Calculated properties

Formula, Space group, System, Functional, Remark, Result
half-Heusler HfRhSb, F-43m, holes, HSE06 + SOC, -, thermoelectric power at 300 K and a carrier density of 1e+18 cm⁻³ 524 μV K⁻¹; thermoelectric power at 300 K and a carrier density of 1e+19 cm⁻³ 328 μV K⁻¹; thermoelectric power at 300 K and a carrier density of 1e+20 cm⁻³ 154 μV K⁻¹; thermoelectric power at 300 K and a carrier density of 1e+21 cm⁻³ 41 μV K⁻¹
tetragonal zirconium ruthenium palladium antimonide (Zr₂RuPdSb₂), "I4̄2d, tetragonal", n-type carriers, HSE06 + SOC, -, thermoelectric power at 300 K and a carrier density of 1e+18 cm⁻³ -511 μV K⁻¹; thermoelectric power at 300 K and a carrier density of 1e+19 cm⁻³ -315 μV K⁻¹; thermoelectric power at 300 K and a carrier density of 1e+20 cm⁻³ -138 μV K⁻¹; thermoelectric power at 300 K and a carrier density of 1e+21 cm⁻³ -39 μV K⁻¹
Y4N2SeS2, C2/m, holes, r2SCAN + SOC, -, thermoelectric power at 300 K and a carrier density of 1e+18 cm⁻³ 494 μV K⁻¹; thermoelectric power at 300 K and a carrier density of 1e+19 cm⁻³ 299 μV K⁻¹; thermoelectric power at 300 K and a carrier density of 1e+20 cm⁻³ 128 μV K⁻¹; thermoelectric power at 300 K and a carrier density of 1e+21 cm⁻³ 30 μV K⁻¹
delta-Y2S3, P21/m, holes, HSE06 + SOC, -, thermoelectric power at 300 K and a carrier density of 1e+18 cm⁻³ 486 μV K⁻¹; thermoelectric power at 300 K and a carrier density of 1e+19 cm⁻³ 290 μV K⁻¹; thermoelectric power at 300 K and a carrier density of 1e+20 cm⁻³ 117 μV K⁻¹; thermoelectric power at 300 K and a carrier density of 1e+21 cm⁻³ 39 μV K⁻¹
orthorhombic HgAg₂SiS₄, "Pmn2₁, orthorhombic", hole transport, HSE06 + SOC, -, thermoelectric power at 300 K and a carrier density of 1e+18 cm⁻³ 500 μV K⁻¹; thermoelectric power at 300 K and a carrier density of 1e+19 cm⁻³ 305 μV K⁻¹; thermoelectric power at 300 K and a carrier density of 1e+20 cm⁻³ 132 μV K⁻¹; thermoelectric power at 300 K and a carrier density of 1e+21 cm⁻³ 54 μV K⁻¹
SrLaAlS4, P21/m, electrons, r2SCAN + SOC, -, thermoelectric power at 300 K and a carrier density of 1e+18 cm⁻³ -442 μV K⁻¹; thermoelectric power at 300 K and a carrier density of 1e+19 cm⁻³ -248 μV K⁻¹; thermoelectric power at 300 K and a carrier density of 1e+20 cm⁻³ -89 μV K⁻¹; thermoelectric power at 300 K and a carrier density of 1e+21 cm⁻³ -20 μV K⁻¹
tetragonal silver bismuth chromium oxide (AgBiCr₄O₁₄), "I4, tetragonal", n-type carriers, HSE06 + SOC, "The electrons are so heavy that they may hop rather than move in bands, which the calculation assumes", thermoelectric power at 300 K and a carrier density of 1e+18 cm⁻³ -732 μV K⁻¹; thermoelectric power at 300 K and a carrier density of 1e+19 cm⁻³ -533 μV K⁻¹; thermoelectric power at 300 K and a carrier density of 1e+20 cm⁻³ -335 μV K⁻¹; thermoelectric power at 300 K and a carrier density of 1e+21 cm⁻³ -134 μV K⁻¹
Cu2InGaTe4, I-42m, holes, HSE06 + SOC, -, thermoelectric power at 300 K and a carrier density of 1e+18 cm⁻³ 421 μV K⁻¹; thermoelectric power at 300 K and a carrier density of 1e+19 cm⁻³ 234 μV K⁻¹; thermoelectric power at 300 K and a carrier density of 1e+20 cm⁻³ 87 μV K⁻¹; thermoelectric power at 300 K and a carrier density of 1e+21 cm⁻³ 28 μV K⁻¹
cubic intermetallic Li₂ZnSn, "Fm3̄m, cubic", n-type carriers, HSE06 + SOC, -, thermoelectric power at 300 K and a carrier density of 1e+18 cm⁻³ 1 μV K⁻¹; thermoelectric power at 300 K and a carrier density of 1e+19 cm⁻³ 1 μV K⁻¹; thermoelectric power at 300 K and a carrier density of 1e+20 cm⁻³ 1 μV K⁻¹; thermoelectric power at 300 K and a carrier density of 1e+21 cm⁻³ 2 μV K⁻¹
monoclinic strontium bismuth gallium oxide (SrBiGaO₅), "C2/c, monoclinic", hole transport, r2SCAN + SOC, -, thermoelectric power at 300 K and a carrier density of 1e+18 cm⁻³ 733 μV K⁻¹; thermoelectric power at 300 K and a carrier density of 1e+19 cm⁻³ 535 μV K⁻¹; thermoelectric power at 300 K and a carrier density of 1e+20 cm⁻³ 336 μV K⁻¹; thermoelectric power at 300 K and a carrier density of 1e+21 cm⁻³ 137 μV K⁻¹
monoclinic indium gallium arsenide (InGa₂As₃), "Cc, monoclinic", n-type carriers, r2SCAN + SOC, "The undoped crystal's own electrons and holes change the coefficient by 10 μV/K or more up to 10¹⁸ per cm³ at 900 K, and the second set's often at heavier doping and lower temperature too. Those values hang on the gap, and on giving electrons and holes the same relaxation time. r2SCAN usually makes a gap too narrow. HSE06 gives these bands a gap of 0.91 eV", thermoelectric power at 300 K and a carrier density of 1e+18 cm⁻³ -117 μV K⁻¹; thermoelectric power at 300 K and a carrier density of 1e+19 cm⁻³ -37 μV K⁻¹
orthorhombic barium indium gallium sulfide (Ba₂InGaS₅), "Cmc2₁, orthorhombic", n-type carriers, HSE06 + SOC, -, thermoelectric power at 300 K and a carrier density of 1e+18 cm⁻³ -514 μV K⁻¹; thermoelectric power at 300 K and a carrier density of 1e+19 cm⁻³ -317 μV K⁻¹; thermoelectric power at 300 K and a carrier density of 1e+20 cm⁻³ -130 μV K⁻¹; thermoelectric power at 300 K and a carrier density of 1e+21 cm⁻³ -24 μV K⁻¹